Computed values

When ordered LaCoZn$_{0.5}$Cd$_{0.5}$ (P$\bar{3}$m1) is calculated with GGA-PBEsol, the V/N is 20.9 A^3/atom.